Calculations on MgZnPb4Sn4Te10 [Pm] with r2SCAN meta-GGA (remark: doubtful: it includes the strain energy of another functional's geometry) yield a mixing energy relative to MgPb2Sn2Te5 and ZnPb2Sn2Te5 in the R3m structure of 24.03 meV per atom.